Computed values

Crystal & Case & Theory & Remark & Result \\
\hline
thermal ALD of NiAl on Al-terminated NiAl(100) from Ni(dmap)2, then AlCl3, then H2 & doses: 10 Pa for 2 s then 100 Pa for 10 s then 100 Pa for 10 s, with 5 s purges, dmap: 1-dimethylamino-2-propoxide & a mean-field microkinetic model on RPBE//rev-vdW-DF2 (worse than guessing on published processes) & this model missed its lab check; growth from the precursor alone may be false; the precursor already loosens a ligand as it lands; the model has no sink for the precursor's carbon, so any that stays limits growth; saturation is unsure, as dense layers rebuild the surface; unlimited, CVD-like growth from an endless supply of gas, off the film's composition, with solid C favoured; the precursor alone deposits more if its residues can form a compound; not yet steady & net growth per cycle (GPC) of Al at 400 °C 0.58 atoms/nm²; net growth per cycle (GPC) of Ni at 400 °C 12000 atoms/nm² \\
thermal ALD of RuAl on Al/Ru-terminated RuAl(110) from Ru(dmbd)(CO)3, then Al(C2H5)3 & doses: 10 Pa for 2 s then 100 Pa for 10 s, with 5 s purges, dmbd: 2,3-dimethylbutadiene & a mean-field microkinetic model on r2SCAN+rVV10//rev-vdW-DF2 (worse than guessing on published processes) & this model missed its lab check; the model has no sink for the precursor's carbon, so any that stays limits growth; the slab's lower magnetic state isn't used; no growth of RuAl, with solid C favoured; that may be false, as this functional puts deposition too far uphill; the co-reactant alone keeps depositing its own metal; not yet steady & net growth per cycle (GPC) of Al at 300 °C 0.028 atoms/nm²; net growth per cycle (GPC) of Ru at 300 °C 0.00 atoms/nm² \\
thermal ALD of CuAl on Al/Cu-terminated η2-CuAl(001) (axes b < c < a) from [Cu(Me-amd)]2, then Al(CH3CH(CH2)CH3)3 & doses: 10 Pa for 2 s then 100 Pa for 10 s, with 5 s purges, Me-amd: N,N'-dimethylacetamidinate & a mean-field microkinetic model on rev-vdW-DF2 (worse than guessing on published processes) & this model missed its lab check; growth from the precursor alone may be false; the precursor already loosens a ligand as it lands; the model has no sink for the precursor's carbon, so any that stays limits growth; no growth of CuAl, with solid AlN favoured; that may be false, as this functional puts deposition too far uphill; the co-reactant alone keeps depositing its own metal & net growth per cycle (GPC) of Al at 100 °C 0.00 atoms/nm²; net growth per cycle (GPC) of Cu at 100 °C 0.00 atoms/nm² \\
thermal ALD of CuAl2 on Al-terminated θ-CuAl2(001) from [CuCl]3, then Al(CH3)2Cl, then H2 & doses: 10 Pa for 2 s then 100 Pa for 10 s then 100 Pa for 10 s, with 5 s purges & a mean-field microkinetic model on RPBE//rev-vdW-DF2 (worse than guessing on published processes) & this model missed its lab check; growth may be false or begin too cold, as the functionals may put it too far downhill; growth from the precursor alone may be false; saturation is unsure, as dense layers rebuild the surface; self-limited growth, off the film's composition, with solid C favoured; not yet steady & net growth per cycle (GPC) of Al at 200 °C 0.18 atoms/nm²; net growth per cycle (GPC) of Cu at 200 °C 4.3 atoms/nm² \\
thermal ALD of ZrAl3 on Al-terminated D023-ZrAl3(110) from Zr(N(CH3)2)4, then Al(CH3)3, then H2 & doses: 10 Pa for 2 s then 100 Pa for 10 s then 100 Pa for 10 s, with 5 s purges & a mean-field microkinetic model on rev-vdW-DF2 (worse than guessing on published processes) & this model missed its lab check; growth from the precursor alone may be false; the model has no sink for the precursor's carbon, so any that stays limits growth; saturation is unsure, as dense layers rebuild the surface; no growth of ZrAl3, with solid ZrC favoured; that may be false, as this functional puts deposition too far uphill & net growth per cycle (GPC) of Al at 200 °C -0.012 atoms/nm²; net growth per cycle (GPC) of Zr at 200 °C 0.00 atoms/nm² \\